Computed values

an adlayer of CH3 on Si-terminated NbSi2(10-12) (1.53 nm² cell) was studied in rev-vdW-DF2 (remark: the surface itself rearranges; may be far too high, as forms that rebuild the surface were set aside), where its work function (9.8 per nm²) equals 3.54 eV and its mean Bader charge per adsorbate (9.8 per nm²) equals -0.67 e.

adsorbed TiCl$_{4}$ on amorphous InGaZnO$_{4}$ at an OH coverage of 6.9 groups per nm² (molecular adsorption, coverage 0.86 nm⁻²) was studied in ωB97M-V//r2SCAN+rVV10 (remark: not checked against measurements; one small patch, and a learned potential made the glass; the surface is metastable, as it has a lower form; a bond of the surface opens), where its adsorption energy (negative if bound) equals -2.41 eV.

Within harmonic transition-state theory on rev-vdW-DF2, the reaction cyclo[CH2CH2CH2CH2CHCH]* → cyclo[CH2CH2CH2CHCHCH]* + H* on Si-terminated TiSi(210) (axes b < c < a) (remark: this method missed its lab check on barriers) is found to have a log10 of the forward rate constant in s⁻¹ (200 °C) of 6.5, a log10 of the forward rate constant in s⁻¹ (300 °C) of 7.4, a log10 of the forward rate constant in s⁻¹ (400 °C) of 8.0, a log10 of the backward rate constant in s⁻¹ (300 °C, per site at unit coverages) of 9.2 and a log10 of the reaction probability per collision from the gas (300 °C) of -2.1.

regular Al-O bond near the a-Al$_{2}$O$_{3}$/a-InGaZn$_{4}$O$_{7}$ interface (2.9 Å into the amorphous Al2O3 from interface 1, total charge 0, reaction: Al-O + H2O → Al-OH + H-O) was studied in HSE06 hybrid DFT (remark: one path at one site in one model; the bonds that change differ from those named; not checked against measurements), where its energy of the initial state relative to the neutral site alone and H2O in the gas equals 0.52 eV and its energy of the final state relative to the neutral site alone and H2O in the gas equals 0.90 eV.

Within r2SCAN+rVV10, one Mg atom on free-standing graphene with a single C vacancy whose 3 rim atoms are replaced by N (where it lands) (remark: this method missed its lab check) is found to have a distance from the sheet's mid-plane of 1.42 Å.

the gas-phase reaction AlH2(SiMe3) → AlH + SiHMe3 was studied in ωB97M(2)//PBE0-D3(BJ) (remark: not checked against measurements), where its activation enthalpy at 298 K (one step) equals 161.7 kJ/mol.

Within PBEsol ΔSCF on r2SCAN geometries, C on O's site in alpha-Al2O3 in R-3c (charge -2, atom: O with 3 Al at 1.77 to 1.85 Å, 2.1 Å from the defect) (remark: such values missed their lab check) is found to have a core-level O 1s binding-energy shift (relative to the perfect crystal) of -1.70 eV.

Within PBEsol on HSE06 geometries, a vacancy of Si in HfSiO4 in I41/amd (charge -1, spin 1/2, about C1 symmetry, nucleus: O with 2 Hf at 1.95 to 1.96 Å, 2.49 Å from the atom with the most spin) is found to have an isotropic ¹⁷O hyperfine coupling a of -20.9 MHz, an axial ¹⁷O hyperfine coupling b (A∥ = a + 2b) of -8.26 MHz and a net spin on the atom (in its Voronoi cell) of 0.052 electrons.

the gas-phase dissociative ionization e⁻ + Si(OMe)3(OAc) → Si(OMe)2(OAc)⁺ + OCH3 + 2 e⁻ was studied in PBE0-D3(BJ)//ωB97X-D3(BJ) (remark: not checked against measurements), where its thermochemical threshold energy at 0 K equals 10.28 eV.

Within scalar-relativistic CCSD(T), an isolated pair of neutral Si and K atoms (lowest electronic state found, head-on collision, by centre-of-mass energy) (remark: not checked against measurements) is found to have a distance of closest approach (at 1000 eV) of 0.4307 Å and a distance of closest approach (at 3000 eV) of 0.2675 Å.

Within harmonic transition-state theory on RPBE//rev-vdW-DF2, the reaction HCN* → CN* + H* on Al/Sc-terminated Al3Sc(111) (remark: the surface itself rearranges) is found to have a log10 of the backward rate constant in s⁻¹ (300 °C, per site at unit coverages) of 5.7.

Within HSE06 on r2SCAN+rVV10 geometries, antipolar orthorhombic (Pbca) ZrO2 with Y on 3.12% of the cation sites and Ta on 3.12% of the cation sites (stress-free, one quasi-random Zr30YTaO64 cell) (remark: not checked against measurements) is found to have a computed band gap (counting any defect levels) of 5.27 eV.

Within r2SCAN-D4//ωB97X-D3(BJ), the gas-phase dissociative electron attachment e⁻ + Zr(NEtMe)3 → Zr(NEtMe)2 + NEtMe⁻ (remark: not checked against measurements; a ground state's spin is unsure) is found to have a thermochemical threshold energy at 0 K of 3.15 eV.

a single Ir adatom on Ir(111) with 25% of the surface-layer atoms replaced by In was studied in r2SCAN+rVV10 (remark: the added element's arrangement is assumed), where its distance to the nearest Ir atom (at the easiest hop's saddle) equals 2.33 Å, its height above the clean surface's outermost atom (at the easiest hop's saddle) equals 1.39 Å, its Bader charge (at the easiest hop's saddle) equals -0.31 e and its magnitude of its Hirshfeld spin moment (at the easiest hop's saddle) equals 0.76 μB.

Within r2SCAN-D4/SMD//B3LYP-D4, the Si–N bond-breaking reaction between H$_{3}$PO$_{4}$ and SiF$_{3}$-NHSiH$_{3}$ (silicon nitride in the cluster approximation) under aqueous conditions (3 additional explicit H₂O, etchant at 1 mol L⁻¹, alternative pathway (associative) rather than the lowest found) (remark: this method missed its lab check; rough, as a constrained structure stands in for a saddle; ωB97M-V's Si-N barriers are far below those from measured etch rates) is found to have a Gibbs energy barrier at 25 °C (largest rise from the reactants or any minimum reached first) of 43.7 kJ/mol.

S interstitial within a freestanding 1T-HfS$_{2}$ monolayer was studied in dielectric-dependent range-separated hybrid r2SCAN (remark: a further charge may be stable), where its only stable charge equals 0.00 e.